{"formula": "NaAu2", "sg": "Fd-3m", "xc": "r2SCAN", "Re(ε) at 633 nm": -12, "imaginary part of the dielectric function at 633 nm": 6.8}
{"formula": "monoclinic intermetallic YAu₆In₂", "sg": "#12", "xc": "r2SCAN", "Re(ε) at 633 nm": -16, "imaginary part of the dielectric function at 633 nm": 21}
{"formula": "tetragonal Ti₂Ni₂Pt₂ZnAl", "sg": "#115", "xc": "r2SCAN", "Re(ε) at 633 nm": 8.4, "imaginary part of the dielectric function at 633 nm": 18}
{"formula": "tetragonal intermetallic SrMg₂Ga₂", "sg": "#139", "xc": "r2SCAN", "Re(ε) at 633 nm": -9.7, "imaginary part of the dielectric function at 633 nm": 23}
{"formula": "BaCuZnSn2", "sg": "I-4m2", "xc": "r2SCAN", "Re(ε) at 633 nm": 6.6, "imaginary part of the dielectric function at 633 nm": 17}
{"formula": "cubic Sc₃Se₃S", "sg": "#214", "xc": "r2SCAN", "Re(ε) at 633 nm": 7.9, "imaginary part of the dielectric function at 633 nm": 0.84}
{"formula": "MgRuRhSb", "sg": "F-43m", "xc": "r2SCAN", "Re(ε) at 633 nm": 4.9, "imaginary part of the dielectric function at 633 nm": 21}
{"formula": "trigonal intermetallic PdAgSn₂", "sg": "#164", "xc": "r2SCAN", "Re(ε) at 633 nm": -19, "imaginary part of the dielectric function at 633 nm": 14}
{"formula": "Sr2Rh3IrGa4", "sg": "P-4m2", "xc": "r2SCAN", "Re(ε) at 633 nm": -8.1, "imaginary part of the dielectric function at 633 nm": 20}
{"formula": "cubic intermetallic TiVMoGa", "sg": "#216", "xc": "r2SCAN", "Re(ε) at 633 nm": 6.8, "imaginary part of the dielectric function at 633 nm": 26}
{"formula": "hexagonal intermetallic Zr₆PtSn₂", "sg": "#189", "xc": "r2SCAN", "Re(ε) at 633 nm": -0.16, "imaginary part of the dielectric function at 633 nm": 19}
{"formula": "hexagonal holmium copper germanide HoCuGe", "sg": "#186", "xc": "r2SCAN", "Re(ε) at 633 nm": 1.5, "imaginary part of the dielectric function at 633 nm": 36}
{"formula": "orthorhombic intermetallic SrAgZnAl₂", "sg": "#44", "xc": "r2SCAN", "Re(ε) at 633 nm": -7.5, "imaginary part of the dielectric function at 633 nm": 16}
{"formula": "monoclinic rhodium iridium germanide RhIrGe₄", "sg": "#15", "xc": "r2SCAN", "Re(ε) at 633 nm": -8.5, "imaginary part of the dielectric function at 633 nm": 15}
{"formula": "rhombohedral yttrium tin carbide Y₂SnC", "sg": "#166", "xc": "r2SCAN", "Re(ε) at 633 nm": 0.22, "imaginary part of the dielectric function at 633 nm": 11}
{"formula": "orthorhombic intermetallic YAg₃", "sg": "#59", "xc": "r2SCAN", "Re(ε) at 633 nm": -5.8, "imaginary part of the dielectric function at 633 nm": 12}